DFT results

r²SCAN run on Li₈GeO₆ (space group P6₃cm), at 300 K finished: upper cut-off frequency enclosing 50% of the integrated spectral thermal conductivity κ(ω) = 77 cm^-1, upper cut-off frequency enclosing 90% of the integrated spectral thermal conductivity κ(ω) = 140 cm^-1
r²SCAN run on ZnAlPSe (space group R3m), at 600 K finished: upper cut-off frequency enclosing 50% of the integrated spectral thermal conductivity κ(ω) = 59 cm^-1, upper cut-off frequency enclosing 90% of the integrated spectral thermal conductivity κ(ω) = 168 cm^-1
r²SCAN+rVV10 run on Cu₂WTe₄ (space group P4̄2m), at 600 K finished: upper cut-off frequency enclosing 50% of the integrated spectral thermal conductivity κ(ω) = 30 cm^-1, upper cut-off frequency enclosing 90% of the integrated spectral thermal conductivity κ(ω) = 66 cm^-1
r²SCAN run on chalcopyrite CdSiAs2 (space group I-42d), at 300 K finished: upper cut-off frequency enclosing 50% of the integrated spectral thermal conductivity κ(ω) = 31 cm^-1, upper cut-off frequency enclosing 90% of the integrated spectral thermal conductivity κ(ω) = 81 cm^-1
r²SCAN run on half-Heusler VRuSb, at 600 K finished: upper cut-off frequency enclosing 50% of the integrated spectral thermal conductivity κ(ω) = 74 cm^-1, upper cut-off frequency enclosing 90% of the integrated spectral thermal conductivity κ(ω) = 191 cm^-1
r²SCAN run on La₂GeO₄(CO₃) (space group P1̄), at 300 K finished: upper cut-off frequency enclosing 50% of the integrated spectral thermal conductivity κ(ω) = 49 cm^-1, upper cut-off frequency enclosing 90% of the integrated spectral thermal conductivity κ(ω) = 191 cm^-1
r²SCAN run on Cu₂HgSiTe₂S₂ (space group C2), at 300 K finished: upper cut-off frequency enclosing 50% of the integrated spectral thermal conductivity κ(ω) = 22 cm^-1, upper cut-off frequency enclosing 90% of the integrated spectral thermal conductivity κ(ω) = 65 cm^-1
r²SCAN run on BaZn₂(AsO₄)₂ (space group R3̄), at 600 K finished: upper cut-off frequency enclosing 50% of the integrated spectral thermal conductivity κ(ω) = 52 cm^-1, upper cut-off frequency enclosing 90% of the integrated spectral thermal conductivity κ(ω) = 224 cm^-1
r²SCAN run on Mg2Ta2O7 (space group P-1), at 300 K finished: upper cut-off frequency enclosing 50% of the integrated spectral thermal conductivity κ(ω) = 59 cm^-1, upper cut-off frequency enclosing 90% of the integrated spectral thermal conductivity κ(ω) = 313 cm^-1
r²SCAN+rVV10 run on NaDySe₂ (space group R3̄m), at 300 K finished: upper cut-off frequency enclosing 50% of the integrated spectral thermal conductivity κ(ω) = 67 cm^-1, upper cut-off frequency enclosing 90% of the integrated spectral thermal conductivity κ(ω) = 140 cm^-1
r²SCAN run on NaSr₃NbO₆ (space group R3̄c), at 600 K finished: upper cut-off frequency enclosing 50% of the integrated spectral thermal conductivity κ(ω) = 57 cm^-1, upper cut-off frequency enclosing 90% of the integrated spectral thermal conductivity κ(ω) = 187 cm^-1
r²SCAN+rVV10 run on BaSr₄S₅ (space group Immm), at 600 K finished: upper cut-off frequency enclosing 50% of the integrated spectral thermal conductivity κ(ω) = 47 cm^-1, upper cut-off frequency enclosing 90% of the integrated spectral thermal conductivity κ(ω) = 127 cm^-1